According to WC, neutral C at an interstitial site in hexagonal Hf4SiN3 in P6_3/mmc (48-atom cell, from the pure elements) (remark: doubtful: it includes the strain energy of another functional's geometry) has a formation energy of 0.18 eV. According to MS0, a neutral Sc antisite on the Ru site in tetragonal Pd2RuSc3 in P4/mmm (24-atom cell, from the pure elements) (remark: doubtful: it includes the strain energy of another functional's geometry) has a formation energy of 2.68 eV.